According to r2SCAN+rVV10, Tl2B2Se7 (C2/c) has a B–Se nearest-neighbor distance of 2.04 Å and a Tl–Se nearest-neighbor distance of 3.25 Å.
According to DFT-r2SCAN, iridium monoboride (Cmcm) has an Ir–B nearest-neighbor distance of 2.10 Å.
At the DFT-r2SCAN level, LaMgRu (P-62m) shows a Mg–Ru nearest-neighbor distance of 2.75 Å and a La–Ru nearest-neighbor distance of 3.05 Å.
At the DFT-r2SCAN level, Cs2Cd3ZnF12 (R-3m) shows a Zn–F nearest-neighbor distance of 1.93 Å, a Cd–F nearest-neighbor distance of 2.16 Å and a Cs–F nearest-neighbor distance of 3.29 Å.
According to DFT-r2SCAN, CuRhVS4 (Imma) has a Cu–S nearest-neighbor distance of 2.24 Å, a Rh–S nearest-neighbor distance of 2.38 Å and a V–S nearest-neighbor distance of 2.39 Å.
At the r2SCAN+rVV10 level, SrLa2SbN (P4/mmm) shows a La–N nearest-neighbor distance of 2.52 Å, a Sr–N nearest-neighbor distance of 2.59 Å and a Sr–Sb nearest-neighbor distance of 3.56 Å.
According to DFT-r2SCAN, TaFeGa (P-62m) has a Fe–Ga nearest-neighbor distance of 2.49 Å and a Ta–Fe nearest-neighbor distance of 2.66 Å.
At the r2SCAN+U level, RbBaCrF6 (Imma) shows a Cr–F nearest-neighbor distance of 1.89 Å, a Ba–F nearest-neighbor distance of 2.53 Å and a Rb–F nearest-neighbor distance of 2.81 Å.
At the DFT-r2SCAN level, ScCoRhGa (F-43m) shows a Co–Ga nearest-neighbor distance of 2.64 Å, a Sc–Co nearest-neighbor distance of 2.64 Å and a Sc–Rh nearest-neighbor distance of 2.64 Å.
At the DFT-r2SCAN level, Li3YSc2Se6 (C2/m) shows a Sc–Se nearest-neighbor distance of 2.72 Å, a Li–Se nearest-neighbor distance of 2.73 Å and an Y–Se nearest-neighbor distance of 2.83 Å.
At the DFT-r2SCAN level, ScMgPd2 (P4/mmm) shows a Mg–Pd nearest-neighbor distance of 2.79 Å and a Sc–Pd nearest-neighbor distance of 2.81 Å.
At the r2SCAN+rVV10 level, C11H16O2 (P21) shows a H–O nearest-neighbor distance of 0.98 Å, a C–H nearest-neighbor distance of 1.08 Å and a smallest carbon–carbon separation d_min of 1.39 Å.
According to DFT-r2SCAN, Au2Al2Bi (I4/mmm) has an Au–Al nearest-neighbor distance of 2.57 Å and an Au–Bi nearest-neighbor distance of 3.23 Å.
At the r2SCAN+rVV10 level, Ga2AlTe3 (C2/m) shows a smallest gallium–gallium separation d_min of 2.42 Å, a smallest aluminum–aluminum separation d_min of 2.55 Å and a Ga–Te nearest-neighbor distance of 2.65 Å.
At the DFT-r2SCAN level, HfFe5B2 (Immm) shows a Fe–B nearest-neighbor distance of 2.16 Å and a Hf–B nearest-neighbor distance of 2.56 Å.
At the r2SCAN+U level, Rb8Co3O8 (C2/m) shows a Co–O nearest-neighbor distance of 1.71 Å and a Rb–O nearest-neighbor distance of 2.78 Å.